Crystal  System  Method  Remark  Segregation energy from a substitutional site in bulk Mo (negative if bound) (most stable site) [eV]
Ta at the Σ9 (114)[1-10] symmetric tilt grain boundary in bcc Mo  one solute atom per 0.84 nm²  r²SCAN  this method missed its lab check  -0.40